Q: What does HSE06 ΔSCF on r2SCAN+rVV10 geometries give for a Ga atom (bonded to 3 C, and to O of the surface) of intact adsorbed GaMe3 on bare m-HfO2(001) surface (coverage 0.95 per nm²) (remark: not checked against measurements; the surface is metastable, as it has a lower form)?
A: The core-level Ga 2p3/2 binding-energy shift (relative to Ga bonded to 3 C in gaseous GaMe3) is -1.02 eV.

Task: estimate the r2SCAN ΔSCF on r2SCAN+rVV10 geometries result for a surface Ga atom (bonded to 3 O, and to Cl of the adsorbate; level with the adsorbate-free surface's top heavy atom; one of 2 alike) beside intact adsorbed HfCl4 on clean β-Ga2O3(010) surface (coverage 0.73 per nm²) (remark: its lab check passed, but had no case like this; the surface is metastable, as it has a lower form; at best metastable, as a reacted form is lower; a bond of the surface opens).
Answer: core-level Ga 2p3/2 binding-energy shift (relative to the substrate's own line) 0.73 eV, initial-state part of the Ga 2p3/2 shift (relative to the substrate's own line) 0.83 eV and final-state (screening) part of the Ga 2p3/2 shift (relative to the substrate's own line) -0.10 eV

Q: What does HSE06 ΔSCF on r2SCAN+rVV10 geometries give for a surface Ga atom (bonded to 3 N, and to N of the adsorbate; level with the adsorbate-free surface's top heavy atom) beside reacted SiH3(NiPr2) (split into C6H16NSi (on Ga and N) and H (on Ga)) on GaN(10-10) (clean surface) (coverage 1.01 per nm²) (remark: its lab check passed, but had no case like this; other products may be lower)?
A: The core-level Ga 2p3/2 binding-energy shift (relative to the substrate's own line) is 0.49 eV.

Task: estimate the HSE06 ΔSCF on r2SCAN+rVV10 geometries result for a Ga atom (in C2H6Ga; bonded to 2 C, and to 2 O of the surface) of the adsorbed product of the step O-H* + GaMe3 → O-GaMe2* + CH4 on hydroxylated α-Al2O3(0001) (15.3 bridging OH/nm²) (coverage 0.73 per nm²) (remark: not checked against measurements; the product may have lower forms).
Answer: core-level Ga 2p3/2 binding-energy shift (relative to Ga bonded to 3 C in gaseous GaMe3) -2.18 eV

Q: What does HSE06 ΔSCF on r2SCAN+rVV10 geometries give for a Ga atom (in C4H10Ga; bonded to 2 C, and to 2 Ge of the surface) of reacted GaEt3 (split into C4H10Ga (on Ge) and C2H5 (on Ge)) on clean (100) surface of germanium with p(2×2) ordering of buckled dimers (coverage 0.78 per nm²) (remark: not checked against measurements; other products may be lower)?
A: The core-level Ga 2p3/2 binding-energy shift (relative to Ga bonded to 3 C in gaseous GaEt3) is -1.83 eV.

Task: estimate the HSE06 ΔSCF on r2SCAN+rVV10 geometries result for a surface Ga atom (bonded to 3 As, and to N of the adsorbate; 0.2 Å below the adsorbate-free surface's top heavy atom) beside intact adsorbed ZrCp(NMe2)3 on bare GaAs(110) (coverage 0.74 per nm²) (remark: its lab check passed, but had no case like this).
Answer: core-level Ga 2p3/2 binding-energy shift (relative to the substrate's own line) -0.18 eV

Q: What does r2SCAN ΔSCF on r2SCAN+rVV10 geometries give for a surface Ga atom (bonded to 3 O, and to N of the adsorbate; 1.1 Å below the adsorbate-free surface's top heavy atom) beside the adsorbed product of the step O-H* + O-Hf(NMe2)3* → (O)2Hf(NMe2)2* + HNMe2 (earlier: Hf(NMe2)4 binds at O-H and loses NMe2 as HNMe2) on amorphous InGaZnO4 with 6.9 OH per nm² (coverage 0.86 per nm²) (remark: its lab check passed, but had no case like this; one small patch, and a learned potential made the glass; the surface is metastable, as it has a lower form; the product may have lower forms)?
A: The core-level Ga 2p3/2 binding-energy shift (relative to the substrate's own line) is 0.37 eV, the initial-state part of the Ga 2p3/2 shift (relative to the substrate's own line) is 0.29 eV and the final-state (screening) part of the Ga 2p3/2 shift (relative to the substrate's own line) is 0.08 eV.

Q: What does RPBE ΔSCF on r2SCAN+rVV10 geometries give for a Ga atom (bonded to 3 Cu of the surface) of reacted GaI3 (split into GaI (on Cu) and 2 × I (on Cu)) on bare Cu(111) (coverage 1.14 per nm²) (remark: not checked against measurements; other products may be lower)?
A: The core-level Ga 2p3/2 binding-energy shift (relative to Ga bonded to 3 I in gaseous GaI3, after adding the adsorbate-free surface's work function) is -3.66 eV.

Task: estimate the HSE06 ΔSCF on r2SCAN+rVV10 geometries result for a Ga atom (bonded to 3 C, and to N of the surface) of intact adsorbed GaEt3 on Si(100)-(2×1), with one NH2 and one H on each dimer, and every NH2 on the same side of the row (coverage 0.85 per nm²) (remark: not checked against measurements).
Answer: core-level Ga 2p3/2 binding-energy shift (relative to Ga bonded to 3 C in gaseous GaEt3) -2.77 eV

Q: What does PBEsol ΔSCF on r2SCAN+rVV10 geometries give for a surface Ga atom (bonded to 3 As, and to Cl of the adsorbate; 0.4 Å below the adsorbate-free surface's top heavy atom) beside reacted SiCl4 (split into Cl3Si (on As) and Cl (on Ga)) on bare In0.5Ga0.5As(110) (coverage 0.69 per nm²) (remark: its lab check passed, but had no case like this; the alloy is an ordered stand-in; other products may be lower)?
A: The core-level Ga 2p3/2 binding-energy shift (relative to the substrate's own line) is 0.13 eV.

Task: estimate the PBEsol ΔSCF on r2SCAN+rVV10 geometries result for a Ga atom (in CH4GaO; bonded to O and C, and to 2 O of the surface) of the adsorbed product of the step O-GaMe2* + H2O → O-GaMe(OH)* + CH4 (earlier: GaMe3 binds at O-H and loses Me as CH4) on hydroxylated rutile SnO2(110), with 4.7 terminal OH and 4.7 bridging OH per nm² (coverage 0.78 per nm²) (remark: not checked against measurements; the product may have lower forms).
Answer: core-level Ga 2p3/2 binding-energy shift (relative to Ga bonded to 3 C in gaseous GaMe3) -0.42 eV